{"compound": "Ca₂Pb₄Te₂Se₃S", "space_group": "Pmmm, No. 47", "method": "N12-SX", "optical absorption threshold at 10 per micron [eV]": 2.041, "reflectance R at λ = 589 nm [%]": 40.44, "refractive index at 589 nm": 4.414, "extinction coefficient κ (λ = 589 nm)": 0.575, "refractive index at 193 nm": 1.041, "extinction coefficient κ (λ = 193 nm)": 2.069}
{"compound": "YScCu2Ga2", "space_group": "P-3m1", "system": "Ti substituting for Sc, 1 in 6", "method": "r²SCAN", "lattice parameter along the a axis [angstrom]": 4.244, "c lattice constant [angstrom]": 6.777, "mean dopant-site bond length (CN = 12) [angstrom]": 2.800, "relative change in volume per atom [%]": -0.923}
{"compound": "InGa5As4Sb2", "space_group": "P3m1", "system": "neutral As-on-Ga antisite (site 2 of 5), 36-atom cell, from the pure elements", "method": "PET-OMat-S+D3(BJ) (machine-learned potential)", "energy of formation [eV]": 1.51}
{"compound": "Co₄Ni₅", "space_group": "I4/mmm, No. 139", "system": "(100) surface, 7.4-Å-thick slab", "method": "LDA", "computed energy gap [eV]": 0.00}
{"compound": "NaPbIrH₆", "space_group": "F-43m, No. 216", "system": "(110) surface, 5.2-Å-thick slab", "method": "HISS", "remark": "doubtful: it includes the strain energy of another functional's geometry", "surface energy γ [J m⁻²]": 0.21}
{"compound": "Mn₂ZnGa", "space_group": "Fm-3m, No. 225", "system": "(110) surface, 4.1-Å-thick slab", "method": "PBEsol", "remark": "doubtful", "degree of spin polarisation around E_F [%]": -58.78}
{"compound": "HfSn2SiO8", "space_group": "Immm", "system": "neutral Hf-on-Sn antisite, 24-atom cell", "method": "HSE06@PBE", "computed widest band gap in the vicinity of the Fermi level [eV]": 4.230, "computed energy of the lowest unoccupied state relative to the highest occupied state [eV]": 4.230}
{"compound": "U2N2Te", "space_group": "I4/mmm", "system": "(101) surface, 11.0 Å film", "method": "PBEsol", "density of states within about 0.2 eV of the Fermi energy [states/eV per atom]": 1.681, "degree of spin polarisation around E_F [%]": 99.10, "largest on-site spin moment [μ_B]": 1.519}
{"compound": "LiPVO4F", "space_group": "P-1", "system": "Mo substituting for V (site 1 of 2), 25% Mo", "method": "r²SCAN", "remark": "doubtful: differences from other cells or methods may come from unequal k-meshes, smearings or other settings", "largest on-site spin moment [μ_B]": 1.943}
{"compound": "In₂Ga₄Te₃S₃", "space_group": "Cm, No. 8", "method": "MACE-MPA-0+D3(BJ) (machine-learned potential)", "lowest zone-centre optic mode frequency (negative when imaginary) [cm⁻¹]": 38.33}
{"compound": "SnAs (tin monoarsenide)", "space_group": "P6₃/mmc, No. 194", "system": "(10-10) surface, 10.3-Å-thick slab", "method": "PBEsol", "WF [eV]": 4.78}
{"compound": "Ni₆AuAg₃In₂", "space_group": "P3m1, No. 156", "system": "neutral Vac_{Ni} defect (next to 2 Ag, 1 Au, 3 In and 4 Ni), 36-atom supercell, elemental reference states", "method": "PBEsol", "energy of formation [eV]": 0.71}
{"compound": "Mg₄Ta₃MnN₈", "space_group": "R-3m, No. 166", "system": "C_{N} defect (next to 3 Mg and 3 Ta), 1 out of 16", "method": "r²SCAN", "lattice parameter along the a axis [angstrom]": 6.174, "c lattice constant [angstrom]": 15.22, "mean dopant-site bond length (CN = 6) [angstrom]": 2.179, "relative change in volume per atom [%]": 0.790}
{"compound": "Ba2MoW5Se6", "space_group": "Pm", "method": "PET-MAD-S 1.6 (machine-learned potential)", "shear sound speed (polycrystalline) [km/s]": 1.797, "θ_D from elastic constants [K]": 209.8}
{"compound": "ScPt2Si", "space_group": "Cmcm", "system": "(110) surface, 10.3 Å film", "method": "r²SCAN", "average nearest-neighbor distance [angstrom]": 2.514, "film thickness (nucleus to nucleus) [angstrom]": 9.017, "shortest interatomic contact [angstrom]": 2.353}
{"compound": "Pb₂Sn₄S₃Se₃", "space_group": "P2/m, No. 10", "system": "(110) surface, 10.8-Å-thick slab", "method": "r²SCAN", "IP [eV]": 4.69}
{"compound": "Mo₂SSeTe₂", "system": "neutral Vac_{Te} defect (site 2 of 2) in a sheet, simulation box of 36 atoms", "method": "N12-SX", "computed widest band gap in the vicinity of the Fermi level [eV]": 1.492, "computed energy of the lowest unoccupied state relative to the highest occupied state [eV]": 1.492}
{"compound": "SnS₂ (stannic sulfide)", "space_group": "R-3m, No. 166", "system": "Mg_{Sn} defect (site 1 of 2), 1 out of 12", "method": "r²SCAN", "computed widest band gap in the vicinity of the Fermi level [eV]": 1.438, "computed energy of the lowest unoccupied state relative to the highest occupied state [eV]": 0.000, "observed": "undoped SnS2 (2H): band gap 2.18 eV"}
{"compound": "La₆GaSb₂", "space_group": "P-62m, No. 189", "system": "(10-10) surface, 14.7-Å-thick slab", "method": "PBEsol", "density of states within about 0.2 eV of the Fermi energy [states/eV per atom]": 1.383}
{"compound": "CsScUSe₅", "space_group": "Cmcm, No. 63", "system": "neutral Vac_{Se} defect (5-fold site), 32-atom supercell, elemental reference states", "method": "PBEsol", "energy of formation [eV]": 0.49}
{"compound": "In2TeSe", "system": "sheet", "method": "r²SCAN", "remark": "doubtful", "IP [eV]": 5.97}
{"compound": "Sc₂RuZn₄", "space_group": "P4/nmm, No. 129", "system": "Cu_{Zn} defect, 1 out of 16", "method": "r²SCAN", "lattice parameter along the a axis [angstrom]": 6.733, "c lattice constant [angstrom]": 4.915, "mean dopant-site bond length (CN = 11) [angstrom]": 2.750, "relative change in volume per atom [%]": -0.463}
{"compound": "Ti₃TaMn₂", "system": "thin film exposing the (101) face, ~11 Å thick, indexed on the ordered crystal's axes", "method": "LDA", "density of states within about 0.2 eV of the Fermi energy [states/eV per atom]": 1.027, "degree of spin polarisation around E_F [%]": -7.13, "largest on-site spin moment [μ_B]": 2.800}
{"compound": "WIr₅Al₄", "space_group": "P4/mmm, No. 123", "method": "PET-OMat-S (machine-learned potential)", "mean atomic volume [Å³/atom]": 14.0}
{"compound": "Sr₃HfFe₂O₉", "space_group": "P-3m1, No. 164", "system": "Mn_{Fe} defect, 1 out of 6", "method": "r2SCAN+rVV10", "total magnetization of the cell [μ_B]": 23}
{"compound": "Sc2ZnAl", "space_group": "P4/mmm", "system": "(110) surface, 7.0 Å film", "method": "mBEEF", "density of states within about 0.2 eV of the Fermi energy [states/eV per atom]": 0.833}
{"compound": "Sr₂CaWN₄", "space_group": "Pmn2₁, No. 31", "system": "Nb_{W} defect, 1 out of 4", "method": "vdW-DF-C09", "remark": "doubtful: it includes the strain energy of another functional's geometry", "ΔE_sub [eV]": 1.03}
{"compound": "MgCdSeTe", "space_group": "R3m, No. 160", "system": "(11-20) surface, 6.6-Å-thick slab", "method": "r2SCAN+D3(BJ)-ATM", "E_vac − E_CBM [eV]": 3.38}
{"compound": "SrAu6Ge", "space_group": "R-3m", "system": "(11-20) surface, 10.3 Å film", "method": "MS1", "density of states within about 0.2 eV of the Fermi energy [states/eV per atom]": 0.298}
{"compound": "K₂CdGeSe₄", "space_group": "I-42m, No. 121", "method": "optPBE-vdW", "remark": "doubtful: it includes the strain energy of another functional's geometry", "enthalpy of formation [eV/atom]": -0.84}
{"compound": "Ta₂RuFe₃", "space_group": "P6₃/mmc, No. 194", "system": "neutral Ta_{Ru} defect, simulation box of 36 atoms", "method": "HSE06", "density of states within about 0.4 eV of the Fermi energy [states/eV per atom]": 0.533, "degree of spin polarisation around E_F [%]": 26.73, "largest on-site spin moment [μ_B]": 3.131}
{"compound": "YSc2Sb3", "space_group": "I4/mmm", "system": "(100) surface, 4.2 Å film", "method": "LDA", "computed energy gap [eV]": 0.47}